At the hybrid DFT (HSE06) level, Bi₂O₆S [Pnma] shows a calculated band gap of 3.9 eV.

At the hybrid DFT (HSE06) level, AsGePZn [I2₁2₁2₁] shows a calculated minimum direct energy gap of 1.67 eV and a calculated E_g (with SOC) of 1.58 eV.